| Compound | System | Theory | Mean bond length from Ga to the ligand's alcohol O [Å] | Average bond distance between Ga and the carboxyl O of the ligand [Å] | Mean Ga–O(H2O) bond length [Å] | Number of H-bonds donated to outer-shell waters | Number of hydrogen bonds accepted from outer-sphere water molecules |
|---|---|---|---|---|---|---|---|
| [Ga(C4H3O6)(H2O)3] (solvent: water) | octahedral, singlet, ligand bound by 1 alcohol O and 2 carboxyl O, protonated at alcohol O; ligand, in any protonation state: L-tartrate | B3LYP-D4/C-PCM with 12 explicit outer waters | 1.912 | 2.035 | 2.000 | 5 | 5 |